Simulation summary

Calculations on monoclinic PdAu2Cu2Zn2 (C2/m) with optB88-vdW yield a density of states within about 0.2 eV of the Fermi level of 0.283 states/eV per atom. Calculations on the (010) surface of ScSbTe (Pnma) (6.1 Å film) with PBEsol yield a density of states within about 0.2 eV of the Fermi level of 0.563 states/eV per atom.